Task: estimate the DFT-HSE06 result for ordered Mo0.75W0.25O3 in P1, no. 1.
Answer: computed E_g (direct) 2.845 eV

Q: What does DFT-PBEsol give for β-HgS in F-43m (+1% uniaxial strain along [001])?
A: The strain-induced change in total energy is 0.139 meV atom⁻¹ and the stress along the uniaxial loading direction (positive for tension) is 0.225 GPa.

Q: What does Hartree-Fock give for Cd4SSe3 in Pmn21 (at 6 GPa)?
A: The frequency of the lowest Γ-point optical mode (negative values denote imaginary frequencies) is 34.07 cm⁻¹.

Q: What does DFT-PBEsol give for the copper cobalt chromium oxide Cu2CoCrO4 in C2/m, no. 12?
A: The incompressibility is 185 GPa.

Q: What does DFT-r2SCAN give for Ga3AlN4 in P-43m (+2.4% biaxial strain in the (001) plane, other dimensions held)?
A: The mean NN distance is 1.945 Å, the minimum distance from N to its nearest neighbors is 1.922 Å and the longest N bond length in the first coordination shell is 1.983 Å.

Task: estimate the mBJ result for MgIn2SeS2Te in P1.
Answer: electron effective mass 0.30 m0

Task: estimate the DFT-PBEsol result for the cobalt aluminum silicide Co2AlSi2 in P-3m1, no. 164 (+1% (0001) biaxial strain).
Answer: volume 12.2 A^3/atom

Task: estimate the optB86b-vdW result for PdSb2 in Pnnm (-2.4% uniaxial strain along [010]).
Answer: D(E) averaged from about 0.2 eV below to about 0.2 eV above E_F 0.381 states/eV per atom, strain-induced change in total energy 5.478 meV atom⁻¹ and stress along the uniaxial loading direction (positive for tension) -3.123 GPa

Q: What does DFT-r2SCAN give for HfSi3C4 in P-4m2, no. 115?
A: The density ρ is 5.539 g/cc, the mean NN distance is 1.935 Å, the cell parameter a is 3.187 Å, the lattice parameter c is 9.171 Å and the Hf-site bond length averaged over the 4 nearest neighbours is 2.122 Å.

Q: What does DFT-r2SCAN give for ordered Mg0.5Cd0.5O in R3m, no. 160 (+2.4% (0001) biaxial strain)?
A: The volume is 14.4 A^3/atom.

Task: estimate the DFT-HSE06 result for In3AlP3Sb in R3m, no. 160.
Answer: volume 26.5 A^3/atom

Task: estimate the DFT-HSE06 result for ZrTiGe2O8 in I-4, no. 82 (remark: doubtful: it includes the strain energy of another functional's geometry).
Answer: ΔE_mix vs. I41/a ZrGeO4 and I41/a TiGeO4 18.69 meV atom⁻¹